First-principles data

LAK predicts that interstitial H in a stack of orthorhombic Hf0.5Zr0.5O2 between TiN(111) electrodes with 5.6 more O per nm² (8.1 Å from the electrode's outer plane at interface 1, in the orthorhombic Hf0.5Zr0.5O2, 6.3×10¹³ per cm²) (remark: one site in one model) has an electrons donated by the defect to the electrode (Bader) of -0.36 and an atoms-in-molecules (AIM) net charge on the hydrogen atom of -0.58 e.
ωB97M-V/SMD//B3LYP-D4 with no outer waters gives the [CeF3(H2O)3] species in an aqueous medium (distorted octahedral, doublet) a HOMO eigenvalue of -7.993 eV, a LUMO energy (may be a diffuse state) of 0.357 eV, a ΔE_solv (continuum model) of -287.4 kJ mol⁻¹ and a total dipole μ_tot of 19.71 D.
r2SCAN ΔSCF gives C on N's site next to a vacancy of B in BN (F-43m) (charge -2, atom: B with 1 C at 1.55 Å and 3 N at 1.55 to 1.61 Å, 1.6 Å from the defect) (remark: such values missed their lab check, which had only other elements) a B 1s BE shift vs. pristine crystal of -2.07 eV, a B 1s initial-state CLS vs. defect-free bulk of -1.93 eV and a core-hole screening component of the boron 1s XPS chemical shift vs. the defect-free crystal of -0.14 eV.
r2SCAN+rVV10 gives the band of the antisymmetric C-H stretch of CH3 bonded to O (2 modes per cell) at the reacting site after the step O-H* + Hf(MeCp)2Me(OMe) → O-Hf(MeCp)2(OMe)* + CH4 on α-cristobalite SiO2(101) surface with 4.9 single silanol groups per nm² (1.6 nm² cell) (remark: such values missed their lab check in r2SCAN+rVV10; the product may have lower forms) an ω_harm (intensity-weighted mean) of 3056 1/cm, a Morse-estimated fundamental ν_01 of 2925 1/cm and an ω_harm (D in place of H) of 2266 1/cm.
LDA gives wurtzite AlN co-doped with Zn (4.17% of cation sites) and V (2.08% of cation sites) (stress-free, one quasi-random Al45Zn2VN48 cell) (remark: the same calculation in r2SCAN+rVV10 missed its lab check) a thickness coupling coefficient kt² of 7.7 %.
B3LYP-D4/C-PCM predicts that the third intermediate in the aqueous cleavage of the Si-N bond of Si(NH2)3-NHSi(NH2)3 (a cluster model of silicon nitride) by HF with H3O⁺ (3 further explicit waters, etchant at 1 mol/L, its parts already together, associative path; at this point: adduct) has a silicon–nitrogen separation along the bond to the leaving group of 1.792 angstrom.
r²SCAN predicts that an O atom (bonded to 4 In; 3.77 Å from the defect) at an O vacancy holding two H (charge +2; as one H on metal and a hydroxyl; the missing O was bonded to 1 In and 2 Ga; nearest metals In at 1.8 Å, Ga at 1.8 Å, Ga at 2.7 Å, Ga at 2.9 Å and Ga at 3.5 Å) in amorphous indium gallium oxide with an atomic In:Ga ratio of 3:1 (remark: not checked against measurements; a learned potential made the glass; without the cell's charged background, about 0.2 eV higher per unit of positive charge; with the core hole its sign may differ) has an O 1s BE shift (initial state only) vs. mean O BE of the defect-free film of 0.01 eV and an initial-state O 1s core-level binding energy shift relative to the same atom in the defect-free structure of -0.17 eV.
PBE0-D3(BJ)//ωB97X-D3(BJ) gives the metathesis reaction TaCl5(g) + SiH3N(CH3)2(g) → Ta(N(CH3)2)Cl4(g) + SiH3Cl(g) (remark: not checked against measurements) a ΔH of reaction at 298 K of -35.7 kJ mol⁻¹.
r2SCAN+rVV10 predicts that the band of the scissor of NH2 bonded to Si (one mode per cell) at the reacting site before the step N-H* + SiH2I2 → N-SiH2I* + HI on (0001) face of beta-Si3N4 carrying 6.0 NH2 sites and 6.0 NH sites per nm² (1.5 nm² cell) (remark: not checked against measurements) has an out-of-plane IR intensity per cell of 30 km/mol.
HSE06 gives a carbon substitutional on zirconium in ordered Hf0.5Zr0.5O2 (P-1, No. 2) (an ordered alloy, with the pure elements as reservoirs) (remark: a hybrid suits this metal reservoir poorly; not checked against measurements) a defect formation energy with E_F halfway between the VBM and CBM of 8.86 eV, a ground-state defect charge for E_F − E_V = E_g/2 of 0.00 e, a defect formation energy at the valence band maximum (q = 0) of 8.86 eV, a defect formation energy at the valence band maximum (q = -1) of 13.55 eV and a defect formation energy at the valence band maximum (q = -2) of 18.26 eV.
r2SCAN+rVV10 gives the reaction C3H8ClSi* + H2 → SiMe3Cl + H* at a full inhibitor layer of chlorotrimethylsilane (bound by SiMe3Cl → SiC3H8Cl* + ½ H2; 1.9 per nm²) on clean Ru(0001) surface (1.57 nm² cell) (remark: some of the layer's molecules broke further as it was packed; the reference surface relaxed to a lower form; the surface rearranged as it relaxed) a q_B(reacting C, TS) from Bader charge analysis of -0.99 e and a q_B(reacting Cl, TS) from Bader charge analysis of -0.75 e.
r2SCAN ΔSCF gives an Al atom (bonded to 3 O at 1.77 to 1.85 Å and 2 Ru at 2.52 to 2.92 Å; 2.3 Å into the amorphous Al2O3 from the electrode's outer plane) in a stack of metal-insulator-metal structure with Ru(0001) electrodes and an amorphous Al2O3 dielectric (remark: atoms' shifts narrowly missed their lab check; one small model of the interface; the stack has a lower, rebuilt form; the oxide's binding energies are probably too high) an Al 2p BE (vs. E_F, calibrated to one measured line) of 73.73 eV.
LAK on r2SCAN geometries predicts that an In atom (neighbours O at 2.14, 2.17, 2.19, 2.21, 2.22 and 2.35 Å; nearest metal Zn at 2.91 Å; 4.28 Å from the defect) at interstitial H (charge 0; as H on metal; nearest metals Zn at 1.7 Å, In at 2.1 Å, In at 2.4 Å, In at 3.0 Å and In at 3.3 Å) in amorphous indium zinc oxide with an atomic In:Zn ratio of 1:1 (remark: a learned potential made the glass; the structure isn't a minimum in HSE06; the isotropic part lacks core polarization; this form is never the stable one in HSE06) has an isotropic hyperfine interaction with the indium-115 nucleus of -49.4 MHz, an A_min(¹¹⁵In) (hyperfine principal value of smallest magnitude) of -46.2 MHz, a middle eigenvalue of the In-115 hyperfine matrix (ordered by magnitude) of -50.8 MHz and an A_max(¹¹⁵In) (hyperfine principal value of largest magnitude) of -51.3 MHz.
r2SCAN+rVV10 gives the reaction Si-N + H2O → Si-OH + H-N of one molecule with one Si-N bond in hydrogenated a-SiCN containing 21 atom % H (Si46N32C26H28 supercell) (at one 1.79 Å bond picked as typical, with the attacked Si bonded to 4 N, and the leaving N to 3 Si at angles of 115° and 124° to the bond) (remark: the glass is a bond-switching model; other bonds change too; this glass's gap and easiest reactions may be those of defects) a ZPE correction to the energy of the reactant complex (relative to the isolated molecule and pristine glass) of 0.12 eV.
r²SCAN gives a silver substitutional on lead in orthorhombic perovskite PbZrO3 (Pbam, No. 55) (on the 4h site with 8 O neighbours at a mean 2.73 Å) a nearest-neighbour distance d_NN of Ag (neighbour: O), charge +1 of 1.99 angstrom, a displacement of Ag from the lattice site in charge state +1 of 1.31 angstrom, a nearest-neighbour distance d_NN of Ag (neighbour: O), charge -1 of 2.40 angstrom, a displacement of Ag from the lattice site in charge state -1 of 0.11 angstrom, a nearest-neighbour distance d_NN of Ag (neighbour: O), charge -3 of 2.93 angstrom and a displacement of Ag from the lattice site in charge state -3 of 0.79 angstrom.
GGA-PBEsol gives V(Si)-mediated B(Si) diffusion in fluorite-type NiSi2 (path: the lowest for long-range travel) (remark: not checked against measurements) a migration energy E_m at ΔV/V_0 = -1.5% (hydrostatic) of 1.324 eV, a migration energy E_m at ΔV/V_0 = +1.5% (hydrostatic) of 1.349 eV, a migration energy at -2% biaxial strain in the (001) plane for the most favorable orientation of 1.268 eV, a migration energy at +2% biaxial strain in the (001) plane for the most favorable orientation of 1.284 eV, an activation energy for migration in the most favorable orientation, uniaxially stressed along [100] to -1% strain of 1.333 eV and an activation energy for migration in the most favorable orientation, uniaxially stressed along [100] to +1% strain of 1.332 eV.